1. Rb4ClF3 in Cmmm, orthorhombic: r²SCAN+rVV10 m_e* along b 0.47 m0, conduction-band effective mass along a 0.47 m0, electron effective mass along the c axis 0.48 m0
2. BaLa2O4 in Cmcm, orthorhombic: r2SCAN conduction-band effective mass along a 0.57 m0, m_e* along b 0.74 m0, electron effective mass along the c axis 1.2 m0
3. RbAg2FeF8 in P-1: r²SCAN+U effective mass of electrons in the [1−10] direction 1.1 m0, effective mass of electrons in the [110] direction 24 m0
4. zirconium(IV) nitride in R-3m, rhombohedral: r2SCAN m_e* (∥ ab) 0.78 m0, electron effective mass along the c axis 0.91 m0
5. PbAlRuO6 in P-31c, trigonal: r2SCAN m_e* (∥ ab) 1.8 m0, electron effective mass along the c axis 3.5 m0
6. Tl2Ag2GeTe4 in Fmm2, orthorhombic: r²SCAN+rVV10 conduction-band effective mass along a 0.21 m0, electron effective mass along the c axis 0.21 m0, m_e* along b 0.23 m0
7. Pb3ZrF10 in Cmcm, orthorhombic: r2SCAN electron effective mass along the c axis 0.93 m0, conduction-band effective mass along a 1.3 m0, m_e* along b 3.7 m0
8. Li4SnSe4 in Pnma, orthorhombic: r2SCAN m_e* along b 0.40 m0, electron effective mass along the c axis 1.6 m0, conduction-band effective mass along a 2.5 m0
9. CsBiGeCl6 in P312, trigonal: r²SCAN+rVV10 m_e* (∥ ab) 0.78 m0, electron effective mass along the c axis 2.3 m0
10. Rb3EuF7 in Cm, monoclinic: r2SCAN conduction-band effective mass at 17° from [101] 38 m0, m_e* along b 48 m0
11. BaMg5As4 in P-3m1, trigonal: r2SCAN m_e* (∥ ab) 0.34 m0, electron effective mass along the c axis 2.6 m0
12. Ba4ZrRu3O12 in R-3m: r2SCAN m_e* (∥ ab) 3.2 m0, electron effective mass along the c axis 16 m0
13. Zn3SnS2F6 in P-3m1: r2SCAN m_e* (∥ ab) 0.48 m0, electron effective mass along the c axis 0.54 m0
14. CaYCuTeSe2 in Cmcm: r²SCAN+rVV10 conduction-band effective mass along a 0.34 m0, electron effective mass along the c axis 1.2 m0, m_e* along b 2.0 m0
15. Sr2AlRuO6 in R-3m: r2SCAN m_e* (∥ ab) 1.7 m0, electron effective mass along the c axis 20 m0
16. C12H19BiN2O4S in Pc, monoclinic: r²SCAN+rVV10 electron mass 17° off the c-axis 3.8 m0, m_e* at 17° from the (100) plane normal 7.4 m0, m_e* along b 12 m0
17. PaS3 in P2_1/m, monoclinic: r²SCAN+rVV10 conduction-band effective mass at 2° from [101] 2.8 m0, m_e* along b 6.0 m0
18. GaIrSe3 in P2_1/m, monoclinic: r²SCAN+rVV10 m_e* along b 0.58 m0, effective electron mass at 2° to the a direction 1.4 m0, effective mass of electrons at an angle of 2° to the normal of the ab plane 3.5 m0
19. PbPa2O6 in P-3m1, trigonal: r2SCAN m_e* (∥ ab) 9.1 m0
20. CaSiO3 in P21/m: r2SCAN effective electron mass at 10° to the a direction 0.48 m0, m_e* along b 0.49 m0, effective mass of electrons at an angle of 10° to the normal of the ab plane 0.54 m0
21. SrSbS2F in P-1, triclinic: r²SCAN+rVV10 m_e* along b 0.15 m0, conduction-band effective mass along a 1.1 m0
22. RbTbZnTe3 in Cmcm: r²SCAN+rVV10 conduction-band effective mass along a 0.22 m0, electron effective mass along the c axis 1.1 m0, m_e* along b 2.2 m0
23. sodium carbide in I4_1/acd, tetragonal: r2SCAN m_e* (∥ ab) 0.65 m0, electron effective mass along the c axis 1.1 m0
24. MgGa2Te3Se in P1: r²SCAN+rVV10 conduction-band effective mass at 13° from [10−1] 0.30 m0, conduction-band effective mass at 17° from [111] 0.44 m0, electron effective mass at 9° from the b axis 0.73 m0